DFT results

ordered SnSe₀.₅Te₀.₅, 2D slab, under an in-plane biaxial strain of +1.2%
functional: HSE06
electron affinity: 3.43 eV

lead(II) iodide, 2D slab
functional: PBEsol
electron affinity: 3.87 eV

PbFI, 2D slab, uniaxially strained in-plane by +2%, normal to a shortest lattice vector
functional: N12-SX
electron affinity: 3.80 eV

BiSbSe₃, 2D slab
functional: LDA
electron affinity: 5.25 eV

PbFCl, 2D slab
functional: PBEsol
electron affinity: 3.85 eV

NbSe₂Cl₂, 2D slab, uniaxially strained in-plane by -1%, normal to a shortest lattice vector
functional: HLE17
electron affinity: 5.44 eV

ScAlCl₆, 2D slab, under an in-plane biaxial strain of +0.75%
functional: PBEsol
electron affinity: 4.22 eV

magnesium chloride, 2D slab, under an in-plane biaxial strain of -0.5%
functional: HSE06
electron affinity: 1.69 eV

Mo2S2SeTe, sheet, +0.8% biaxial strain in its plane
functional: LDA
remark: doubtful
electron affinity: 4.52 eV

Ge2Bi2Se5, sheet, +0.5% biaxial strain in its plane
functional: mTASK
electron affinity: 4.22 eV

CdSn₅O₆, 2D slab, under an in-plane biaxial strain of +1.6%
functional: r2SCAN
remark: doubtful
electron affinity: 3.11 eV

ordered BiOCl₀.₅Br₀.₅, 2D slab
functional: HSE06
remark: doubtful
electron affinity: 4.59 eV